Calculated properties

| Formula | Symmetry | System | Theory | Remark | Result |
|---|---|---|---|---|---|
| RuSi | Pm-3m | Rh migration by the vacancy mechanism, on Si's site, paired with a vacancy of Si | r2SCAN | this method missed its lab check; an upper bound | activation energy of diffusion at a fixed vacancy concentration 2.30 eV |
| shorted FeCAP made of (001)-oriented Pca21 Hf0.5Zr0.5O2 and W(110) electrodes | - | 8 cation planes thick, ordered alloy, bcc W strained to fit the film, abrupt single-domain model, polarization counted from cubic fluorite, with 1/6 O removed for each outermost cation at its top interface, at the bottom electrode | RPBE on r2SCAN+rVV10 geometries | the same calculation in r2SCAN+rVV10 missed its lab check; includes any change in the interface's bonding | change in the electron barrier on polarization switching (pointing away from the electrode minus toward it) -0.46 eV |
| regular silicon-silicon bond near the interface of SiO2 with (001) silicon (structural model 3) | - | 1.6 Å into the Si from interface 1, total charge 0, reaction: Si-Si + NH3 → Si-NH2 + H-Si | RPBE + transition-state theory with a kT/h prefactor | one path at one site in one model; more than one step, with one saddle converged; not checked against measurements | log10 of the zero-point-corrected forward rate per second (at 125 °C) -19.7; log10 of the zero-point-corrected forward rate per second (at 400 °C) -6.1; log10 of the zero-point-corrected reverse rate per second (at 125 °C) -5.3; log10 of the zero-point-corrected reverse rate per second (at 400 °C) 2.4 |
| elementary step CHCHCHCHC* + * → CCHCHCHC* + H* on Mo5Si3(110) with Si termination | - | - | harmonic transition-state theory on rev-vdW-DF2 | this method missed its lab check on barriers | log10 of the forward rate constant in s⁻¹ (200 °C) 7.5; log10 of the forward rate constant in s⁻¹ (300 °C) 8.7; log10 of the forward rate constant in s⁻¹ (400 °C) 9.5; log10 of the backward rate constant in s⁻¹ (300 °C, per site at unit coverages) 5.3 |
| α-PbO2-type TiO2 with 1 Y for Ti and 1 Sb for Ti in 16 formula units | - | lowest arrangement found, stress-free | PBEsol | the same calculation in r2SCAN+rVV10 missed its lab check; the rutile cell can't hold a distortion that may lower it; these methods wrongly put other TiO2 phases below rutile; the α-PbO2-type cell's phonons weren't tested | energy relative to the rutile phase -42.0 meV per formula unit |
| amorphous In-Ga mixed oxide with a molar In-to-Ga ratio of 1:5 | - | Ga atom (bonded to 4 O; 3.23 Å from the defect) at an O vacancy holding one H (charge -1; as H on metal; the missing O was bonded to 1 In and 2 Ga; nearest metals Ga at 1.4 Å, Ga at 1.6 Å, In at 2.4 Å, Ga at 2.9 Å and Ga at 3.4 Å) | r2SCAN | such values missed their lab check; a learned potential made the glass; metals trap two of the electrons, and in HSE06 such forms are almost never as stable as charge +1 | quadrupole coupling C_Q of ⁷¹Ga -13.9 MHz; field-gradient asymmetry η 0.58 |
| the reaction Ru(C6H6)(chd)* → Ru(cyclo[CCHCHCHCHCH])(chd)* + H* on Al/Ru-terminated RuAl(110) | - | chd: 1,3-cyclohexadiene | harmonic transition-state theory on r2SCAN+rVV10//rev-vdW-DF2 | the same calculation in rev-vdW-DF2 missed its lab check on barriers; an adsorbate's ring lies on the surface, and has nearly left its metal; the slab's lower magnetic state isn't used | log10 of the backward rate constant in s⁻¹ (300 °C, per site at unit coverages) -12.5 |
| P2O5-SiO2 glass with an atomic ratio Si:P of 8:1 (model composition Si32P4O74) | - | reaction P=O + HCl → P(Cl)-OH of one molecule with one P=O bond, one site chosen for a low-lying TS, bond length 1.45 Å, attacked P neighbors: 4 O, double-bond O neighbors: 1 P | r2SCAN+rVV10 | not checked against measurements; the glass is a bond-switching model | energy of the molecule beside the bond before it reacts (relative to the free gas and the empty glass) -0.39 eV |
| hydroxylated m-HfO2(-111) slab with 2.3 singly coordinated and 2.3 bridge-bonded OH groups per nm² of surface | - | surface O atom (bonded to 2 H and Hf; 0.2 Å above the adsorbate-free surface's top heavy atom) beside intact adsorbed TiI4, θ = 0.76 nm⁻² | r2SCAN ΔSCF on r2SCAN+rVV10 geometries | its lab check passed, but had no case like this; a bond of the surface opens | core-level O 1s binding energy (from the vacuum level of the adsorbate-free surface, calibrated to one measured line) 539.23 eV; core-level O 1s binding-energy shift (relative to the substrate's own line) 4.03 eV; initial-state part of the O 1s shift (relative to the substrate's own line) 2.24 eV; final-state (screening) part of the O 1s shift (relative to the substrate's own line) 1.79 eV |
| Cr-doped (11-24)[1-100] symmetric tilt GB in hcp Ru | - | Ru substitutional site, 2.6 Å off the boundary plane, 1 solute/0.65 nm² | r2SCAN | this method missed its lab check | segregation energy from a substitutional site in bulk Ru (negative if bound) -0.01 eV |
| aqueous reaction HOCl + H16Si10 (SMILES [SiH2]1[SiH]2[SiH2][SiH]3[SiH2][SiH]1[SiH2][SiH]([SiH2]2)[SiH2]3) → HCl + H16OSi10 (SMILES O[SiH]1[SiH]2[SiH2][SiH]3[SiH2][SiH]([SiH2]2)[SiH2][SiH]1[SiH2]3) | - | undissociated species, c = 1 mol/L, pure H2O as implicit solvent only | PBE0-D3(BJ)/SMD//B3LYP-D4 | checked against only a few measurements | Gibbs energy of reaction at 25 °C -311.5 kJ/mol |
| chlorine-terminated Si(001) 2×1 surface | - | band of the symmetric Si-Cl stretch of Cl bonded to Si (mixed with the Ge-Si stretch of Si bonded to three Cl and Ge; one mode per cell) at the reacting site after the step SiCl2(g) + Cl* → SiCl3* (at a surface Ge atom next to Si), simulation cell of 2.4 nm² | PBEsol | not checked against measurements; the product may have lower forms; rough, from few k-points | infrared intensity (per cell, summed over both in-plane directions) 110 km/mol |
| gas-phase dissociative ionization e⁻ + Cu(nacnac)(C2H4) → Cu(C2H4)⁺ + nacnac + 2 e⁻ | - | nacnac: N,N'-dimethyl-2,4-pentanediiminato | r2SCAN-D4//ωB97X-D3(BJ) | not checked against measurements | thermochemical threshold energy at 0 K 11.02 eV |
| amorphous In-Ga-Zn oxide (In:Ga:Zn = 2:3:1) | - | O atom (neighbours Zn at 1.91 Å (which has 3 O), In at 2.09 Å (5 O), In at 2.10 Å (6 O); 3.07 Å from the defect) at an O vacancy with one H 3.0 Å away (charge -1; as H on metal; the missing O was bonded to 2 Ga and 1 Zn; the metals nearest to the vacant site are Zn at 1.8 Å, In at 2.0 Å, In at 2.5 Å, Ga at 3.3 Å and Ga at 3.5 Å) | LAK on r2SCAN geometries | such values missed their lab check; a learned potential made the glass; metals trap two of the electrons, and in HSE06 such forms are almost never as stable as charge +1; includes a lasting rearrangement of the glass | quadrupole coupling C_Q of ¹⁷O 4.09 MHz; field-gradient asymmetry η 0.73 |
| vacant N site near the interface of Si3N4 on both polar faces of GaN | - | 6.0 Å into the GaN from interface 2, the N face, (000-1), of GaN against Si3N4, at a site bonded to 4 Ga, Fermi level at the VBM of GaN, against N2 molecules | r2SCAN | one site in one model; not checked against measurements | formation energy (charge +3) 2.04 eV; formation energy (charge +2) 1.93 eV; formation energy (charge +1) 1.84 eV; formation energy (charge 0) 4.13 eV; formation energy (charge -1) 6.60 eV |
| cassiterite (tin(IV) oxide) | - | complex of substitutional Zn on the Sn site and substitutional N on the O site, charge +3, C1 symmetry, local vibrational mode: the 2nd highest of 3, an asymmetric O-N-O stretch | r2SCAN | - | share of the mode's kinetic energy (on the defect's N) 0.66; share of the mode's kinetic energy (on an O 1.27 Å from the defect's N) 0.21; share of the mode's kinetic energy (on an O 1.26 Å from the defect's N) 0.11; angle of the motion from the c axis (for the defect's N) 47 degrees |